AgPd$_{3}$S$_{4}$ (Pm$\bar{3}$n)
functional: r2SCAN
E$_{form}$: -0.26 eV per atom